| formula | symmetry | case | method | theoretical max. energy gap near EF [eV] | theoretical electronic gap between occupied and empty levels [eV] |
|---|---|---|---|---|---|
| tetragonal magnesium dicarbide (MgC2) | P4_2/mnm, No. 136 | Zr_Mg, 1 out of 16 | evGW0@r2SCAN | 2.499 | 1.473 |